First-principles data

r2SCAN meta-GGA predicts that an H atom (neighbours Zn at 1.58 Å (which has 3 O), Ga at 1.76 Å (4 O); nearest O at 2.35 and 2.44 Å) at an O vacancy holding one H (charge -1; as H on metal; the missing O was bonded to 1 In, 1 Ga and 2 Zn; nearest metals Zn at 1.6 Å, In at 2.0 Å, In at 2.2 Å, Zn at 2.3 Å and Ga at 3.0 Å) in amorphous multicomponent oxide with In, Ga and Zn cations in a mole ratio of 4:2:3 (remark: such values missed their lab check, which had only other elements; a learned potential made the glass; it may ionize in a larger cell; metals trap two of the electrons, and in HSE06 such forms are almost never as stable as charge +1) has a NQCC C_Q for ²H of 0.088 MHz and a η (EFG) of 0.20.

LAK on r2SCAN geometries predicts that an H atom (of a hydroxyl; nearest O at 0.980 and 1.81 Å; its O has Zn at 1.96 Å (which has 4 O), Ga at 2.01 Å (4 O)) at interstitial H (charge -1; as a hydroxyl; nearest metals Ga at 2.6 Å, Zn at 2.6 Å, Zn at 2.7 Å, In at 3.0 Å and Ga at 3.2 Å) in InGaZnO4 in the amorphous state (remark: such values missed their lab check, which had only other elements; a learned potential made the glass; it may ionize in a larger cell; metals trap two of the electrons, and in HSE06 such forms are almost never as stable as charge +1; includes a lasting rearrangement of the glass) has a NQCC C_Q for ²H of 0.244 MHz and a η (EFG) of 0.08.

HSE06 on r2SCAN geometries gives an H atom (neighbours Ga at 1.60 Å (which has 4 O); nearest O at 2.48 and 2.54 Å) at interstitial H (charge -1; as H on metal; nearest metals Ga at 1.6 Å, In at 2.5 Å, Ga at 3.0 Å, Ga at 3.2 Å and Ga at 3.5 Å) in amorphous In-Ga oxide (In:Ga = 1:5) (remark: such values missed their lab check, which had only other elements; a learned potential made the glass; usually not the lowest form at this charge) a NQCC C_Q for ²H of 0.064 MHz and a η (EFG) of 0.25.

r2SCAN meta-GGA predicts that an H atom (of a hydroxyl; nearest O at 0.973 and 1.97 Å; its O has Ga at 1.92 Å (which has 5 O), Ga at 2.04 Å (5 O)) at interstitial H (charge +1; as a hydroxyl; nearest metals Ga at 2.4 Å, Ga at 2.4 Å, Ga at 2.7 Å, Ga at 2.8 Å and Ga at 3.0 Å) in indium gallium oxide (amorphous, 1 In per 2 Ga) (remark: such values missed their lab check, which had only other elements; a learned potential made the glass; includes a lasting rearrangement of the glass) has a NQCC C_Q for ²H of 0.268 MHz and a η (EFG) of 0.05.

r2SCAN meta-GGA predicts that an H atom (of a hydroxyl; nearest O at 0.978 and 1.82 Å; its O has Zn at 2.00 Å (which has 4 O), In at 2.10 Å (5 O), Zn at 2.47 Å (4 O)) at interstitial H (charge -1; as a hydroxyl; nearest metals In at 2.4 Å, In at 2.5 Å, Ga at 2.6 Å, Zn at 2.7 Å and Zn at 2.8 Å) in amorphous multicomponent oxide with In, Ga and Zn cations in a mole ratio of 3:1:2 (remark: such values missed their lab check, which had only other elements; a learned potential made the glass; metals trap two of the electrons, and in HSE06 such forms are almost never as stable as charge +1) has a NQCC C_Q for ²H of 0.248 MHz and a η (EFG) of 0.14.

r2SCAN meta-GGA gives an H atom (neighbours Zn at 1.62 Å (which has 3 O), In at 2.06 Å (4 O); nearest O at 2.48 and 2.49 Å) at interstitial H (charge -1; as H on metal; nearest metals Zn at 1.6 Å, In at 2.1 Å, Zn at 2.5 Å, Ga at 2.5 Å and Zn at 3.2 Å) in amorphous multicomponent oxide with In, Ga and Zn cations in a mole ratio of 2:1:2 (remark: such values missed their lab check, which had only other elements; a learned potential made the glass; usually not the lowest form at this charge; includes a lasting rearrangement of the glass) a NQCC C_Q for ²H of 0.061 MHz and a η (EFG) of 0.29.

HSE06 on r2SCAN geometries predicts that an H atom (of a hydroxyl; nearest O at 0.981 and 1.94 Å; its O has Zn at 1.95 Å (which has 4 O), Ga at 2.04 Å (5 O), In at 2.62 Å (4 O)) at interstitial H (charge -1; as a hydroxyl; nearest metals Zn at 2.4 Å, Ga at 2.6 Å, Ga at 2.7 Å, Zn at 3.0 Å and Ga at 3.0 Å) in amorphous multicomponent oxide with In, Ga and Zn cations in a mole ratio of 1:1:2 (remark: such values missed their lab check, which had only other elements; a learned potential made the glass; metals trap two of the electrons, and in HSE06 such forms are almost never as stable as charge +1) has a NQCC C_Q for ²H of 0.248 MHz and a η (EFG) of 0.05.

LAK on r2SCAN geometries predicts that an H atom (neighbours Zn at 1.58 Å (which has 3 O), In at 1.99 Å (5 O), Zn at 2.23 Å (3 O); nearest O at 2.77 and 2.83 Å; H at 2.15 Å) at an O vacancy holding two H (charge 0; as two H on metals; the missing O was bonded to 1 In and 3 Zn; nearest metals Zn at 1.9 Å, Zn at 2.1 Å, Zn at 2.2 Å, In at 2.3 Å and Zn at 3.0 Å) in indium zinc oxide (amorphous, 1 In per 3 Zn) (remark: such values missed their lab check, which had only other elements; a learned potential made the glass) has a NQCC C_Q for ²H of 0.069 MHz and a η (EFG) of 0.43.

LAK on r2SCAN geometries predicts that an H atom (of a hydroxyl; nearest O at 1.009 and 1.65 Å; its O has In at 2.12 Å (which has 5 O), Zn at 2.24 Å (5 O), In at 2.28 Å (6 O)) at interstitial H (charge +1; as a hydroxyl; nearest metals Zn at 2.5 Å, In at 2.7 Å, In at 2.7 Å, In at 2.7 Å and Zn at 2.9 Å) in amorphous multicomponent oxide with In, Ga and Zn cations in a mole ratio of 2:1:3 (remark: such values missed their lab check, which had only other elements; a learned potential made the glass; includes a lasting rearrangement of the glass) has a NQCC C_Q for ²H of 0.172 MHz and a η (EFG) of 0.07.

r2SCAN meta-GGA predicts that an H atom (neighbours Ga at 1.54 Å (which has 3 O), Ga at 1.86 Å (4 O); nearest O at 2.27 and 2.43 Å) at interstitial H (charge -1; as H on metal; nearest metals Ga at 1.5 Å, Ga at 1.9 Å, Ga at 2.9 Å, Ga at 3.2 Å and Ga at 3.3 Å) in amorphous Ga2O3 (remark: such values missed their lab check, which had only other elements; a learned potential made the glass; usually not the lowest form at this charge) has a NQCC C_Q for ²H of 0.096 MHz and a η (EFG) of 0.16.

r2SCAN meta-GGA gives an H atom (neighbours Ga at 1.69 Å (which has 4 O), Ga at 1.71 Å (4 O); nearest O at 2.48 and 2.50 Å) at interstitial H (charge -1; as H on metal; nearest metals Ga at 1.7 Å, Ga at 1.7 Å, Ga at 2.8 Å, Ga at 3.1 Å and Zn at 3.3 Å) in amorphous multicomponent oxide with In, Ga and Zn cations in a mole ratio of 2:1:1 (remark: such values missed their lab check, which had only other elements; a learned potential made the glass; usually not the lowest form at this charge) a NQCC C_Q for ²H of 0.072 MHz and a η (EFG) of 0.30.

r2SCAN meta-GGA predicts that an H atom (neighbours Ga at 1.62 Å (which has 5 O), Ga at 2.19 Å (4 O); nearest O at 2.44 and 2.63 Å) at interstitial H (charge -1; as H on metal; nearest metals Ga at 1.6 Å, Ga at 2.2 Å, Ga at 3.2 Å, Ga at 3.3 Å and In at 3.4 Å) in amorphous multicomponent oxide with In, Ga and Zn cations in a mole ratio of 1:4:1 (remark: such values missed their lab check, which had only other elements; a learned potential made the glass; usually not the lowest form at this charge; includes a lasting rearrangement of the glass) has a NQCC C_Q for ²H of 0.070 MHz and a η (EFG) of 0.05.

LAK on r2SCAN geometries gives an H atom (of a hydroxyl; nearest O at 0.974 and 2.27 Å; its O has Zn at 2.05 Å (which has 4 O), In at 2.15 Å (4 O), Zn at 2.24 Å (5 O)) at interstitial H (charge -1; as a hydroxyl; nearest metals Zn at 2.4 Å, Zn at 2.5 Å, In at 2.5 Å, Zn at 2.5 Å and In at 2.9 Å) in amorphous multicomponent oxide with In, Ga and Zn cations in a mole ratio of 5:1:6 (remark: such values missed their lab check, which had only other elements; a learned potential made the glass; metals trap two of the electrons, and in HSE06 such forms are almost never as stable as charge +1; includes a lasting rearrangement of the glass) a NQCC C_Q for ²H of 0.272 MHz and a η (EFG) of 0.04.

r2SCAN meta-GGA predicts that an H atom (neighbours In at 1.87 Å (which has 4 O), In at 2.08 Å (5 O), In at 2.43 Å (5 O); nearest O at 2.54 and 2.55 Å) at an O vacancy holding one H (charge +1; as H on metal; the missing O was bonded to 4 In; nearest metals In at 2.1 Å, In at 2.2 Å, In at 2.2 Å, In at 2.4 Å and Zn at 3.5 Å) in amorphous In-Zn oxide (In:Zn = 1:1) (remark: such values missed their lab check, which had only other elements; a learned potential made the glass) has a NQCC C_Q for ²H of 0.038 MHz and a η (EFG) of 0.14.

LAK on r2SCAN geometries gives an H atom (of a hydroxyl; nearest O at 0.996 and 1.67 Å; its O has Ga at 1.86 Å (which has 4 O), Ga at 1.92 Å (6 O)) at interstitial H (charge +1; as a hydroxyl; nearest metals Ga at 2.3 Å, Ga at 2.4 Å, Ga at 2.6 Å, Zn at 2.7 Å and In at 2.7 Å) in amorphous In-Ga-Zn oxide (In:Ga:Zn = 2:2:1) (remark: such values missed their lab check, which had only other elements; a learned potential made the glass) a NQCC C_Q for ²H of 0.194 MHz and a η (EFG) of 0.11.

LAK on r2SCAN geometries predicts that an H atom (of a hydroxyl; nearest O at 1.003 and 1.71 Å; its O has Zn at 1.94 Å (which has 4 O), Zn at 2.05 Å (4 O), Zn at 2.07 Å (4 O)) at interstitial H (charge +1; as a hydroxyl; nearest metals Zn at 2.4 Å, Zn at 2.4 Å, Zn at 2.6 Å, Zn at 2.8 Å and Zn at 2.8 Å) in gallium zinc oxide (amorphous, 1 Ga per 5 Zn) (remark: such values missed their lab check, which had only other elements; a learned potential made the glass; includes a lasting rearrangement of the glass) has a NQCC C_Q for ²H of 0.186 MHz and a η (EFG) of 0.06.